According to DFT (r2SCAN), Ti6ON (No. 163) has a width of the hyperbolic energy window of 0.00 eV, a C*ab of 2, a L* colour parameter of 77, an a* (CIE 1976 L*a*b*) of 2, a b* component in CIE L*a*b* color space of 1 and a smallest principal value of ħω_p of 1.57 eV.
At the r2SCAN's bands fitted to HSE06's (with spin-orbit coupling) level, Re5TaTe8 (No. 1) (temperature: 600, bands: hse06, carriers: holes, doping: 19) shows a band gap used in the calculation (HSE06 with spin-orbit coupling) of 0.70 eV.
At the DFT (r2SCAN) level, Ta3C2H (No. 160) shows a bulk modulus K of 281 GPa.
According to r2SCAN+U, rutile CrO2 (P42/mnm) has a net magnetic moment μ of 0.67 Bohr magnetons per atom. Measurements on CrO2 (P42/mnm) find a saturation moment per atom of 0.69 μB (rutile).
According to DFT (r2SCAN), Al3CuCo (No. 164) has a net magnetic moment μ of 0.00 Bohr magnetons per atom.
At the DFT (r2SCAN) level, Cu5LiCs2Se6 (No. 134) shows a lowest plasma frequency ωp along any direction of 2.02 eV, an intraband plasma frequency maximised over crystal directions of 2.06 eV, a plasma frequency ωp along a of 2.06 eV, a Drude plasma frequency for E ∥ b of 2.06 eV, a plasma energy along the c direction of 2.02 eV and a vF (rms) of 2.31 10⁵ m/s.
At the r2SCAN+U level, TaMg2Cu3O6 (No. 12) shows a bulk modulus K of 132 GPa.
At the DFT (r2SCAN) level, LiCs2AsO3 (No. 11) shows a net magnetic moment μ of 0.00 Bohr magnetons per atom.